First-principles data

- tetragonal Ag₃GeTe₄ in I4̄2m, V_Te× center, tellurium chemical potential at its upper limit: r2SCAN+rVV10 ΔEf 1.5 eV
- monoclinic SrAl₄O₇ in C2/c, V_O× center, oxygen chemical potential at its upper limit: HSE06 hybrid DFT ΔEf 6.2 eV
- Cr3AlC2 in P63/mmc, neutral Al vacancy, Al-rich: r2SCAN meta-GGA ΔEf 2.3 eV
- tetragonal In₂GeS in I4̄2d, V_S× center, sulfur chemical potential at its upper limit: r2SCAN+rVV10 ΔEf 2.9 eV